DFT results

Task: estimate the r2SCAN result for Heusler Pd2ZrSn.
Answer: real part of the dielectric function at 633 nm 6.2 and dielectric loss factor ε″ at 633 nm wavelength 15

Task: estimate the r2SCAN result for LaNi4Ga8 (space group I4/mmm).
Answer: Ni NQCC (absolute value) 10.1 MHz and Ni NQR frequency ν_NQR (highest line) 5.03 MHz

Q: What does r2SCAN give for CrRhAs2 (space group Pmc2_1, no. 26)?
A: The intraband plasma frequency is 3.00 eV, the RMS Fermi velocity is 3.79 ×10⁵ m/s, the ρλ is 22.6 ×10⁻¹⁶ Ω m², the smallest intraband plasma frequency is 2.56 eV, the largest principal plasma frequency is 3.36 eV and the resistivity × MFP along the best axis is 19.5 ×10⁻¹⁶ Ω m².

Q: What does r2SCAN give for Y4HfZn5 (space group P4/mmm, no. 123)?
A: The Y 4d orbital occupancy per atom is 2.5, the Y 4d-band center vs. E_F (occupied states) is -1.76 eV, the Hf 5d orbital occupancy per atom is 3.5, the Hf 5d-band center vs. E_F (occupied states) is -1.87 eV, the Zn 3d orbital occupancy per atom is 9.9 and the Zn 3d-band center vs. E_F (occupied states) is -7.23 eV.

Q: What does HSE06 give for K2AuCl4 (space group P4/mmm, no. 123)?
A: The calculated min. direct gap is 1.79 eV and the calculated E_g^SOC is 1.72 eV.

Q: What does r2SCAN+U give for Li2Ni3SbO8 (space group R-3, no. 148)?
A: The mean Ni spin magnetic moment including the spin polarization it induces is 1 Bohr magnetons.

Task: estimate the r2SCAN result for Zr2CuAl (space group P4/mmm, no. 123).
Answer: intraband plasma frequency 4.03 eV, RMS Fermi velocity 4.56 ×10⁵ m/s, ρλ 14.7 ×10⁻¹⁶ Ω m², smallest intraband plasma frequency 3.25 eV, largest principal plasma frequency 4.37 eV and resistivity × MFP along the best axis 11.5 ×10⁻¹⁶ Ω m²

Task: estimate the r2SCAN result for ThCoSi3 (space group I4mm, no. 107).
Answer: NN Co–Si separation 2.27 Å and NN Th–Si separation 3.04 Å

Task: estimate the r2SCAN+rVV10 result for AuSnGeTe3 (space group P2_1/m, no. 11).
Answer: NN Au–Te separation 2.66 Å, NN Ge–Te separation 2.88 Å and NN Sn–Te separation 3.00 Å

Q: What does r2SCAN+rVV10 give for Tl4OSe (space group P2_1/m, no. 11)?
A: The NN Tl–O separation is 2.28 Å and the NN Tl–Se separation is 2.94 Å.

Q: What does r2SCAN give for La2Rh4SbAs3 (space group P-4m2, no. 115)?
A: The mean atomic volume is 19.4 A^3/atom.

Q: What does r2SCAN+rVV10 give for C13H19ClO3 (space group P21)?
A: The distance to the convex hull is 172 meV per atom, the crystal binding energy relative to isolated atoms is 4.54 eV/atom and the mass per unit volume is 1.43 g/cc.

Task: estimate the r2SCAN result for LaY3Rh4 (space group R-3m).
Answer: La 5d orbital occupancy per atom 2.2, La 5d-band center vs. E_F (occupied states) -2.63 eV, La 4f orbital occupancy per atom 0.2, La 4f-band center vs. E_F (occupied states) -2.04 eV, Y 4d orbital occupancy per atom 1.9 and Y 4d-band center vs. E_F (occupied states) -2.46 eV

Q: What does r2SCAN+rVV10 give for BaSrMgS3 (space group Pnma)?
A: The distance to the convex hull is 43 meV per atom, the crystal binding energy relative to isolated atoms is 4.71 eV/atom and the mass per unit volume is 3.72 g/cc.

Q: What does r2SCAN give for Pd6Au2Bi (space group C2/m, no. 12)?
A: The mean interband ε″ (800–2500 nm) is 61.

Q: What does r2SCAN give for CuFe2Se4 (space group Fd-3m, no. 227)?
A: The net magnetic moment μ is 0.00 μ_B/atom.

Q: What does r2SCAN give for AgNi2VSe4 (space group P-42m, no. 111)?
A: The NN Ni–Se separation is 2.33 Å, the NN V–Se separation is 2.35 Å and the NN Ag–Se separation is 2.63 Å.

Q: What does r2SCAN give for Ba3Lu2MoO9 (space group P-3m1, no. 164)?
A: The Mo NQCC (absolute value) is 0.773 MHz and the Mo NQR frequency ν_NQR (highest line) is 0.232 MHz.

Task: estimate the r2SCAN result for K3CuSn4 (space group Pmmn, no. 59).
Answer: NN Cu–Sn separation 2.66 Å and NN K–Cu separation 3.40 Å

Task: estimate the r2SCAN result for KSi2N3 (space group Cmc2_1, no. 36).
Answer: mean atomic volume 11.2 A^3/atom

Task: estimate the r2SCAN result for Ca3CuGa2 (space group Pnma).
Answer: Ca 3d partial density of states at the Fermi level per eV per Ca atom 0.40, Cu 3d partial density of states at the Fermi level per eV per Cu atom 0.11, Ga 4s partial density of states at the Fermi level per eV per Ga atom 0.018 and Ga 4p partial density of states at the Fermi level per eV per Ga atom 0.97

Task: estimate the r2SCAN result for Ti2V2In (space group I4/mmm, no. 139).
Answer: net magnetic moment μ 0.00 μ_B/atom

Q: What does r2SCAN give for K3Tl3SnO8 (space group R-3m, no. 166)?
A: The mean atomic volume is 16.4 A^3/atom.

Q: What does r2SCAN give for Au4Zn5Al (space group C2/m, no. 12) (remark: metallic, and in good metals electrons carry most of the heat)?
A: The B/G ratio is 6.81, the speed of longitudinal sound waves is 3.44 km/s, the speed of sound (transverse waves) is 1.21 km/s, the Debye sound velocity v_D is 1.37 km/s, the Debye temperature (Θ_D) is 164 K and the minimum lattice thermal conductivity is 0.52 W/m·K.